DFT results

Formula	System	Theory	Remark	log10 γ (reaction probability per gas-phase collision with the surface, no blocking by the layer, 300 °C)
HCOOH* → CHOH* + O* on acac-precovered Ru(10-15) (1.8 acac/nm²)	1.69 nm² cell, acac: acetylacetonate	harmonic transition-state theory on RPBE//rev-vdW-DF2	the barrier may be far too high, as the path may not begin at the reactant's lowest pose; the barrier may be too low, as DFT didn't follow the whole path; any barrier to entering the layer is left out	-10.8
dissociation of adsorbed (CH3)3CNH2 into adsorbed CH3C(CH2)(CH3)NH2 and H on F-precovered Mo(110) (10.7 F atoms per nm²)	simulation cell of 1.12 nm² in the surface plane	harmonic transition-state theory on RPBE//rev-vdW-DF2	the layer has a lower arrangement that the search missed; the layer rearranges into a higher form than its reference, and a lower one may exist; any barrier to entering the layer is left out; may be too fast, as any rise to the separated fragments isn't counted	-12.5
SiH(CH3)3* → Si(CH3)3* + H* on Ir(111) precovered with 7.8 CH3/nm²	simulation cell of 1.03 nm² in the surface plane	harmonic transition-state theory on RPBE//rev-vdW-DF2	the barrier may be too high, as the path starts above the reactants' lowest state; the layer rearranges into a higher form than its reference, and a lower one may exist; may be too fast, as any rise to the separated fragments isn't counted	-33.8
surface reaction Rh(MeNC(Me)NMe)(CO)2(a) → Rh(CH3NC(CH3)NCH2)(CO)2(a) + H(a) on Rh(111) with a preadsorbed O density of 10.2 nm⁻²	1.57 nm² cell, Me-amd: N,N'-dimethylacetamidinate	harmonic transition-state theory on optB88-vdW//rev-vdW-DF2	the same calculation in rev-vdW-DF2 missed its lab check on clean surfaces' barriers; any barrier to entering the layer is left out; may be too fast, as any rise to the separated fragments isn't counted	0.0